{"compound": "(010)-oriented intermetallic Ba2SrPd surface", "space_group": "Immm", "system": "12.1 Å thin film", "method": "PET-MAD-S 1.6 (machine-learned potential)", "surface formation energy [J m⁻²]": 0.39}
{"compound": "NiCu2Si", "space_group": "I-4m2", "system": "(100) surface, 9.0 Å film", "method": "DFT (LDA)", "remark": "doubtful: it includes the strain energy of another functional's geometry", "surface formation energy [J m⁻²]": 1.94}
{"compound": "RuInO4 (ruthenium indium oxide)", "space_group": "P2/c", "system": "(001)-oriented surface, 10.4 Å thin film", "method": "DFT-HSE06", "remark": "not the ground state", "surface formation energy [J m⁻²]": 1.34}
{"compound": "(110)-oriented intermetallic La4YAu5 surface", "space_group": "P4/mmm", "system": "10.4 Å thin film", "method": "DFT-r2SCAN", "surface formation energy [J m⁻²]": 0.81}
{"compound": "HfTa2MoC3 (hafnium tantalum molybdenum carbide)", "space_group": "R3m", "system": "(11-20)-oriented surface, 7.8 Å thin film", "method": "SCAN+rVV10", "remark": "doubtful: it includes the strain energy of another functional's geometry", "surface formation energy [J m⁻²]": 3.63}
{"compound": "TiMo3", "space_group": "Cmmm", "system": "(010) surface, 11.2 Å film", "method": "DFT (LDA)", "remark": "doubtful: it includes the strain energy of another functional's geometry", "surface formation energy [J m⁻²]": 3.03}
{"compound": "HfCoPt2", "space_group": "I4/mmm", "system": "(100) surface, 5.8 Å film", "method": "DFT-PBEsol", "surface formation energy [J m⁻²]": 2.66}
{"compound": "(001)-oriented CoPSe surface", "space_group": "Pbca", "system": "5.5 Å thin film", "method": "HSE12", "remark": "doubtful: it includes the strain energy of another functional's geometry", "surface formation energy [J m⁻²]": 0.82}
{"compound": "MnAu4Ag", "space_group": "P4/mmm", "system": "(101) surface, 9.4 Å film", "method": "BEEF-vdW", "remark": "not the ground state; doubtful: it includes the strain energy of another functional's geometry", "surface formation energy [J m⁻²]": 1.02}
{"compound": "(10-10)-oriented intermetallic Y6Ga2Al surface", "space_group": "P-62m", "system": "20.2 Å thin film", "method": "DFT-PBEsol", "surface formation energy [J m⁻²]": 1.09}
{"compound": "(100)-oriented TiRb2Cl4Br2 surface", "space_group": "I4/mmm", "system": "14.3 Å thin film", "method": "DFT-PBEsol", "surface formation energy [J m⁻²]": 0.09}
{"compound": "(10-10)-oriented intermetallic Sc3Rh2PdGa3 surface", "space_group": "P-62m", "system": "18.6 Å thin film", "method": "PET-OMat-S (machine-learned potential)", "surface formation energy [J m⁻²]": 1.53}
{"compound": "YbPtSb", "space_group": "F-43m", "system": "(110) surface, 6.9 Å film", "method": "DFT-HSE06", "remark": "doubtful: it includes the strain energy of another functional's geometry", "surface formation energy [J m⁻²]": 0.82}
{"compound": "(010)-oriented SnCdAsSb surface", "space_group": "Cc", "system": "13.4 Å thin film", "method": "PET-MAD-S 1.6+D3(BJ) (machine-learned potential)", "surface formation energy [J m⁻²]": 0.62}
{"compound": "MgCd2Te3 (magnesium cadmium telluride)", "space_group": "Cc", "system": "(010)-oriented surface, 20.6 Å thin film", "method": "DFT-r2SCAN", "surface formation energy [J m⁻²]": 0.32}
{"compound": "La2AuGe", "space_group": "Fm-3m", "system": "(110) surface, 7.9 Å film", "method": "PET-OMat-S (machine-learned potential)", "surface formation energy [J m⁻²]": 0.68}
{"compound": "(110)-oriented intermetallic MoPt4 surface", "space_group": "I4/mmm", "system": "5.8 Å thin film", "method": "EAM (force field)", "surface formation energy [J m⁻²]": 2.20}
{"compound": "(100)-oriented O'3-NiNaO2 surface", "space_group": "C2/m", "system": "7.5 Å thin film", "method": "PET-OMat-S (machine-learned potential)", "surface formation energy [J m⁻²]": 1.07}
{"compound": "LaAg2Al2", "space_group": "P4/nmm", "system": "(100) surface, 8.8 Å film", "method": "DFT-PBEsol", "surface formation energy [J m⁻²]": 1.22}
{"compound": "(11-20)-oriented intermetallic SrPdGa2 surface", "space_group": "R-3m", "system": "10.8 Å thin film", "method": "DFT-PBEsol", "surface formation energy [J m⁻²]": 0.99}
{"compound": "BaAg5Zn2", "space_group": "Immm", "system": "(100) surface, 10.4 Å film", "method": "DFT-HSE06", "remark": "doubtful: it includes the strain energy of another functional's geometry", "surface formation energy [J m⁻²]": 0.57}
{"compound": "(0001)-oriented intermetallic Pt3In surface", "space_group": "P63/mmc", "system": "4.6 Å thin film", "method": "WC", "remark": "doubtful: it includes the strain energy of another functional's geometry", "surface formation energy [J m⁻²]": 1.55}
{"compound": "(11-20)-oriented ordered Cd0.25Hg0.75S0.5Te0.5 surface", "space_group": "R3m", "system": "10.9 Å thin film", "method": "rMS-RPBEl", "remark": "doubtful: it includes the strain energy of another functional's geometry", "surface formation energy [J m⁻²]": 0.00}
{"compound": "(110)-oriented BaSiF6 surface", "space_group": "Fm-3m", "system": "6.0 Å thin film", "method": "DFT-r2SCAN", "surface formation energy [J m⁻²]": 0.47}